Calculated properties

We ran ωB97M-V/SMD//B3LYP-D4 with no outer waters on aqueous [Zn(C2H3O2)2(H2O)4] (octahedral, singlet, ligand bound by 2 carboxyl O; ligand, in any protonation state: acetate) and found that its IAO charge on Zn is 1.55 e, its mean intrinsic atomic orbital charge per acetate ligand is -0.78 e, its mean IAO charge of the aqua ligands is 0.00 e and its max q$_{IAO}$(H) is 0.428 e.

When substitutional aluminum on the silicon site (AlSi) in HfO$_4$Si (I4$_1$/amd) (charge +1, spin 1, about C2 symmetry, nucleus: O with 1 Si at 1.63 Å and 2 Hf at 2.11 to 2.32 Å, 2.79 Å from the atom with the most spin, mean of 2 alike) is calculated with DD-PBE0 on HSE06 geometries (remark: a lower, rearranged state exists), the isotropic ¹⁷O HFCC is -2.62 MHz, the anisotropic ¹⁷O hyperfine coupling constant b (A∥ = a + 2b) is -2.97 MHz, the oxygen-17 quadrupole coupling constant (QCC) is 2.98 MHz and the local spin population from Voronoi analysis is 0.031 electrons.

We ran r2SCAN+rVV10 on (cyclopentadienyl)trimethoxohafnium adsorbed on AlN(0001) with 3/4 ML NH$_2$ and 1/4 ML NH$_3$ on the top-layer Al atoms (1.00 nm² supercell) (remark: not checked against measurements; the polar slab has an unscreened field) and found that its adsorption energy of the intact molecule, negative when bound is -0.80 eV.

When HfO$_2$ (polar orthorhombic Pca2₁) doped with Sc on 6.25% of the cation sublattice and charge-balanced by vacancies on 1.56% of O sites (biaxially strained (+3%) (001) film, one Hf$_{30}$Sc$_2$O$_{63}$ special quasi-random supercell, monodomain state, direction 1 the long axis and direction 3 the polar axis, with P measured from fluorite) is calculated with DFT (PBEsol) (remark: not checked against measurements), the piezoelectric strain coefficient d$_{33}$,f of a clamped thin film, normal to the film plane is -7.14 pm/V.

We ran transition-state theory on HSE06-D3(BJ)//r2SCAN+rVV10 on the reaction OH* + HexSH → C6H13S* + H2O (HexSH = hexanethiol) on amorphous HfO$_2$ with 6.7×10¹⁴ OH/cm² (lateral cell area 1.19 nm², under 10 Pa of gas) (remark: not checked against measurements; one patch of a glass that a learned potential made) and found that its activation energy from the local Arrhenius slope for gaseous product desorption at 250 °C is 0.65 eV and its log10(k$_{des}$/s⁻¹) of the gaseous product at 250 °C is 10.2.

We ran transition-state theory on r2SCAN+rVV10 (no better than guessing on published processes) on the initial uptake of W(CO)6 with no inhibitor on W(110) (clean) vs. a-SiO$_2$ (4.1 OH nm⁻²) (precursor pressure of 10 Pa) (remark: this method missed its lab check on sticking probabilities; first steps on ideal surfaces, not a film's selectivity; one patch of a glass that a learned potential made; the slab has a lower form; this approach missed its lab check on selectivity; uptake on W(110) may be too high) and found that its log10 of the uptake rate ratio of W(110) to SiO$_2$ at 150 °C is 12.5, its log10 of the uptake rate ratio of W(110) to SiO$_2$ at 250 °C is 11.0 and its log10 of the uptake rate ratio of W(110) to SiO$_2$ at 350 °C is 9.9.

We ran PBE0-D3(BJ)/SMD//B3LYP-D4 on the aqueous cleavage of the B-O bond of [B(OH)3-OSiH3]⁻ (a cluster model of borosilicate glass) by H3PO4 (3 further explicit waters, etchant at 1 mol/L, dissociative path) (remark: this method missed its lab check; the change with temperature is unreliable) and found that its log10 k (Eyring, per bond, k in s⁻¹, 80 °C, 1 M etchant) is 6.3 and its log10 k (Eyring, per bond, k in s⁻¹, 160 °C, 1 M etchant) is 7.5.

When gaseous RuH2(CO)4 (name: tetracarbonyldihydridoruthenium) is calculated with ωB97M-V//ωB97X-D3(BJ) (remark: not checked against measurements), the vertical IE is 9.68 eV, the adiabatic ionisation potential (AIP) for forming the rearranged cation is 8.00 eV, the adiabatic electron affinity (AEA) is 0.19 eV and the VDE of the anion is 1.32 eV.

When one Xe atom in fluorosilicate glass (SiOF) with 7 atomic percent fluorine (model composition Si$_{36}$F$_8$O$_{68}$) (most favorable site in one cell, center to nearest glass atom 2.98 Å before insertion, shortest contact after insertion 3.19 Å for Xe–F) is calculated with rev-vdW-DF2 on r2SCAN+rVV10 geometries (remark: not checked against measurements; the glass is a bond-switching model), the energy of solution from the gas phase (negative if energetically favourable) is -0.18 eV.

We ran PBEsol + Boltzmann transport with a constant mean free path on CoGa$_8$Lu$_2$ (P4/mmm) (DFT-r2SCAN optimised crystal structure) (remark: not checked against measurements) and found that its orbital MR (B ⊥ I, Bλ = 100 T nm, three-axis average) is 2.7 %, its orbital MR (B ⊥ I, Bλ = 1000 T nm, three-axis average) is 56 %, its orbital Δρ/ρ (B ∥ I, three-axis average, Bℓ = 100 T nm) is 1.2 % and its orbital Δρ/ρ (B ∥ I, three-axis average, Bℓ = 1000 T nm) is 16 %.

When N atoms dispersed at random in the lattice interstices of AlRu (Pm$\bar{3}$m) (concentration of 2.8 per 100 host sites) is calculated with r2SCAN on PBEsol geometries, the approximate Ru share of the projected DOS at the Fermi level is 99 %, the approximate Al share of the projected DOS at the Fermi level is 0.0 % and the approximate N share of the projected DOS at the Fermi level is 1 %.

When the reaction CoCp2* → Co(cyclo[CCHCHCHCH])(Cp)* + H* on Al/Co-terminated CoAl(110) is calculated with r2SCAN+rVV10//rev-vdW-DF2 (remark: the same calculation in rev-vdW-DF2 missed its lab check; the slab's lower magnetic state isn't used), the transition-state energy relative to the gas-phase reactant is -1.33 eV.

When the reaction N-H* + Hf(MeCp)2Me2 → N-Hf(MeCp)2Me* + CH4 (Hf(MeCp)2Me2 = dimethylbis(methylcyclopentadienyl)hafnium) at a full inhibitor layer of acetylacetone (enol) (bound by Hacac + NH2* → C5H7O2* + NH3; 3.4 per nm²) on non-crystalline Si$_3$N$_4$ with 4.3 surface NH$_2$ and 4.3 surface NH per square nanometer (lateral cell area 1.16 nm², under 10 Pa of gas) is calculated with transition-state theory on r2SCAN+rVV10 (remark: not checked against measurements; from a constrained structure, not a true saddle; its edge-sharing tetrahedra may be unusually reactive; one patch of a glass that a learned potential made; the slab has a lower form; with estimated vibrations), the log10 of the prefactor of the reaction from the adsorbed state in s⁻¹ at 250 °C is 11.3 and the log k (base 10, k in s⁻¹) for the surface reaction from the adsorbed state at 250 °C is -70.4.

We ran harmonic transition-state theory on optB88-vdW//rev-vdW-DF2 on CHOH* → CH* + OH* on Ni-terminated δ-Ni$_2$Si(100) (lattice parameters b < a < c) (remark: the same calculation in rev-vdW-DF2 missed its lab check on barriers) and found that its log10 k$_f$(200 °C) in s⁻¹ is 3.0, its log10 k$_f$(300 °C) in s⁻¹ is 4.8, its log10 k$_f$(400 °C) in s⁻¹ is 6.0 and its log10 of the reverse rate coefficient in s⁻¹ per surface site at 300 °C, for unit coverages of the reacting species is -1.3.

We ran ωB97M-V//r2SCAN+rVV10 on the reaction PH3(g) → PH2* + H* (dissociative adsorption; PH2 goes to the Si atom and H to the C atom) at two bonded surface atoms (bare Si and bare C) on 4H-SiC (11$\bar{2}$0) surface with the remaining sites H-covered (1.07 nm² surface cell) (remark: r2SCAN+rVV10 missed its lab check on barriers) and found that its activation energy from the adsorbed state is 0.73 eV, its relative energy of the transition state (zero = separated reactants) is -0.13 eV and its reverse barrier is 2.98 eV.

We ran BEEF-vdW on rescaled rev-vdW-DF2 geometries on ferromagnetic Ni(111) with one Ni atom at a depth of 4.0 Å replaced by Al (remark: the same calculation in rev-vdW-DF2 missed its lab check on pure metals) and found that its substitution energy of Al for Ni relative to solid Al and ferromagnetic bulk Ni is -1.51 eV.

When the Σ85 (13 1 0)[001] symmetric tilt grain boundary in bcc W is calculated with RPBE (remark: the same calculation in r2SCAN missed its lab check), the GBE (grain boundary energy) is 1.498 J/m^2.

When w-Al$_{0.83}$Sc$_{0.17}$N:Lu with Lu at 2.08% of cation sites (unstressed, one Al$_{39}$Sc$_8$LuN$_{48}$ SQS, uniform polarity inversion across the flat-layer hexagonal state) is calculated with DFT-LDA (remark: the same calculation in r2SCAN+rVV10 missed its lab check; real films switch at far lower fields), the E$_c$ (intrinsic, max. path slope, forward) is 16.7 MV/cm and the E$_c$,int from the path's maximum slope, backward direction is 16.8 MV/cm.

When the reaction CHCHCCH* → CHCHC* + CH* on Rh(111) is calculated with harmonic transition-state theory on RPBE//rev-vdW-DF2, the log10 k$_f$(200 °C) in s⁻¹ is 0.4, the log10 k$_f$(300 °C) in s⁻¹ is 2.6, the log10 k$_f$(400 °C) in s⁻¹ is 4.2 and the log10 of the reverse rate coefficient in s⁻¹ per surface site at 300 °C, for unit coverages of the reacting species is 1.4.

We ran r2SCAN+rVV10//rev-vdW-DF2 on CH$_3$C on Mo(321) (surface cell area 1.11 nm²) (remark: at best metastable in rev-vdW-DF2) and found that its average formation energy per adsorbate with respect to CH$_4$ and H$_2$ gases, 12.6 adsorbates/nm² is 2.05 eV.

When the gas-phase oxidative addition Ir(C2H4)Cp + HI → IrH(C2H4)CpI is calculated with PW6B95-D3(BJ)//ωB97X-D3(BJ) (remark: the same calculation in ωB97M-V missed its lab check on transition metals' reaction enthalpies), the enthalpy change from reactants to products at 298 K is -222.8 kJ/mol.

We ran PBEsol on r2SCAN geometries on tungsten diffusing by the vacancy mechanism in Cu (Fm$\bar{3}$m) (substitutional on the Cu site, paired with V_Cu) (remark: the same calculation in r2SCAN missed its lab check on differences between solutes) and found that its E$_a$ for diffusion, equilibrium c$_v$ is 2.33 eV and its Q at fixed vacancy concentration is 1.07 eV.

When the gas-phase dissociation In(OEt) → In + OEt is calculated with ωB97M-V//ωB97X-D3(BJ) (remark: not checked against measurements; a structure keeps a stray imaginary mode), the bond cleavage energy at 0 K is 3.33 eV.

When Sb on Ti's site in tetragonal PbTiO3 (P4mm) is calculated with DD-RSH-CAM (remark: this method missed its lab check), the (+/-) thermodynamic transition level above the valence band edge is 2.61 eV and the (+/-) thermodynamic transition level below the conduction band edge is 1.27 eV.